Simulation summary

NbWCrMn in F-43m / r²SCAN / interband contribution to ε<sub>2</sub> at 3 eV 24 / interband contribution to ε<sub>2</sub> at 5 eV 20
C<sub>12</sub>H<sub>10</sub>Cd<sub>2</sub>N<sub>16</sub> in P-1 / r2SCAN+rVV10 / stiffness matrix element C<sub>44</sub> 6.7 GPa / stiffness matrix element C<sub>55</sub> 6.6 GPa / stiffness matrix element C<sub>66</sub> 4.1 GPa / stiffness matrix element C<sub>14</sub> -0.1 GPa / stiffness matrix element C<sub>15</sub> 3.9 GPa / stiffness matrix element C<sub>16</sub> 0.5 GPa
Ca<sub>2</sub>Mg<sub>3</sub>Cu<sub>2</sub>Ga in Cm / r²SCAN / shear modulus 22.3 GPa / modulus of elasticity 56.7 GPa / Poisson's coefficient ν 0.27 / density ρ 3.32 g/cm^3 / modulus of hydrostatic compression 40.1 GPa / A^U 1.4
LiCmTiO<sub>4</sub> in P4/nmm / r²SCAN / electron density-of-states effective mass 2.5 mₑ / N<sub>c</sub> at room temperature 9.9e+19 cm^-3 / gap to the next-higher conduction band in the same spin channel 0.00 eV / valence-band hole effective mass 2.3 mₑ / m<sub>h</sub>* (DOS) 8.0 mₑ / valence band effective density of states N<sub>v</sub> at room temperature 5.6e+20 cm^-3
CePdSb<sub>2</sub> in P4/nmm / r²SCAN / Ce-5d N(E<sub>F</sub>) per eV per Ce atom 0.53 / Ce-4f N(E<sub>F</sub>) per eV per Ce atom 1.04 / Pd-4d N(E<sub>F</sub>) per eV per Pd atom 0.42 / Sb-5s N(E<sub>F</sub>) per eV per Sb atom 0.022 / Sb-5p N(E<sub>F</sub>) per eV per Sb atom 0.46
La<sub>5</sub>Ir<sub>2</sub>Pt<sub>2</sub> in Cmce / r²SCAN / avg. Bader vol. (La) 22.1 Å3 / avg. Bader vol. (Ir) 28.7 Å3 / avg. Bader vol. (Pt) 33.0 Å3
TiV<sub>2</sub>B<sub>6</sub> in P6/mmm / r²SCAN / real permittivity ε′ at 633 nm 0.35 / imaginary part of the dielectric constant at a wavelength of 633 nm 18
K<sub>2</sub>PbNpCl<sub>8</sub> in P2/m / r2SCAN+U / cell volume per atom 34.3 Å3/atom
VRuP<sub>2</sub> in Pmc2<sub>1</sub> / r²SCAN / V-3d N(E<sub>F</sub>) per eV per V atom 0.96 / Ru-4d N(E<sub>F</sub>) per eV per Ru atom 0.53 / P-3p N(E<sub>F</sub>) per eV per P atom 0.092
Tl<sub>3</sub>YSc<sub>2</sub>Se<sub>6</sub> in C2/m / r2SCAN+rVV10 / effective electron mass at 2° to the a direction 0.78 mₑ / effective mass of electrons along the crystallographic b axis 0.79 mₑ / m<sub>e</sub>* at 2° from the ab-plane normal 8.0 mₑ
MnCu2Au2 in C2/m / r²SCAN / Mn-site V<sub>zz</sub> 2.23 ×10²¹ V/m² / EFG asymmetry parameter η at the Mn site 0.01 / absolute value of the nuclear quadrupole coupling constant of manganese 17.8 MHz / highest-frequency Mn NQR line 5.34 MHz / Cu-site V<sub>zz</sub> -0.86 ×10²¹ V/m² / EFG asymmetry parameter η at the Cu site 0.90
Li<sub>8</sub>Pb<sub>3</sub> in R-3m / r²SCAN / avg. Bader vol. (Li) 4.1 Å3 / avg. Bader vol. (Pb) 58.3 Å3
Zr<sub>4</sub>In<sub>2</sub>CN in P-3m1 / r²SCAN / unscreened plasma frequency 3.35 eV / rms electron group velocity at E<sub>F</sub> 4.76 ×10⁵ m/s / λ × ρ<sub>0</sub> 22.6 ×10⁻¹⁶ Ω m² / lowest plasma frequency ω<sub>p</sub> 2.30 eV / plasma frequency along the direction where it is highest 3.77 eV / ρλ product along the best axis 17.8 ×10⁻¹⁶ Ω m²
CaMnO(BO<sub>3</sub>) in Pnma / r2SCAN+U / Curie point temperature 17 K / magnetic transition temperature (MFA) 77 K / paramagnetic Curie–Weiss temperature 77 K / magnon bandwidth 22 meV / spin-wave stiffness 4.5 meV Å² / exchange stiffness 0.10 pJ/m
TiCu<sub>4</sub>Al in Cmmm / r²SCAN / Ti-3d N(E<sub>F</sub>) per eV per Ti atom 1.07 / Cu-3d N(E<sub>F</sub>) per eV per Cu atom 0.077 / Al-3p N(E<sub>F</sub>) per eV per Al atom 0.16
Pt<sub>5</sub>AgZn<sub>6</sub> in Cmmm / r²SCAN / interband contribution to ε<sub>2</sub> at 3 eV 9.7 / interband contribution to ε<sub>2</sub> at 5 eV 7.1
cubic lanthanum dihydride / r²SCAN / La-5d N(E<sub>F</sub>) per eV per La atom 0.76 / La-4f N(E<sub>F</sub>) per eV per La atom 0.078 / H-1s N(E<sub>F</sub>) per eV per H atom 0.006
Mg<sub>2</sub>NiZn<sub>3</sub> in R-3m / r²SCAN / bulk modulus B<sub>0</sub> 93 GPa
Cu<sub>3</sub>F<sub>8</sub> in P2<sub>1</sub>/c / r2SCAN shifted to the HSE06 gap / theoretical excess of the optical onset over the energy gap 0.04 eV / photon energy hν at the 10 per micron onset of direct absorption 2.53 eV / α<sub>dir</sub>(589 nm) 0.00 per μm / limiting efficiency of a 0.5-micrometre-thick solar cell based on the direct absorption spectrum 12.2 %
Ir<sub>3</sub>Te<sub>2</sub>Se<sub>6</sub> in R-3 / r²SCAN / reflectivity for light of wavelength 450 nm 46 % / reflectivity for light of wavelength 550 nm 41 % / reflectivity for light of wavelength 633 nm 42 % / reflectivity for light of wavelength 650 nm 42 %
La<sub>3</sub>Gd<sub>5</sub>O<sub>12</sub> in I2<sub>1</sub>2<sub>1</sub>2<sub>1</sub> / r²SCAN / distance between the nearest gadolinium and oxygen atoms 2.27 Å / distance between the nearest lanthanum and oxygen atoms 2.38 Å
BaCu<sub>3</sub>Rh<sub>4</sub>O<sub>12</sub> in Im-3 / r2SCAN+U / Ba-site V<sub>zz</sub> 0.00 ×10²¹ V/m² / Cu-site V<sub>zz</sub> -8.21 ×10²¹ V/m² / EFG asymmetry parameter η at the Cu site 0.01 / absolute value of the nuclear quadrupole coupling constant of copper 43.7 MHz / highest-frequency Cu NQR line 21.8 MHz / Rh-site V<sub>zz</sub> 6.56 ×10²¹ V/m²
HfSn<sub>2</sub>F<sub>8</sub> in C2/m / r2SCAN+rVV10 / electron effective mass m* 1.20 mₑ
HfTi<sub>2</sub>Ir in Immm / r²SCAN / stiffness matrix element C<sub>11</sub> 202 GPa / stiffness matrix element C<sub>12</sub> 138 GPa / stiffness matrix element C<sub>13</sub> 111 GPa / stiffness matrix element C<sub>22</sub> 274 GPa / stiffness matrix element C<sub>23</sub> 99.0 GPa / stiffness matrix element C<sub>33</sub> 246 GPa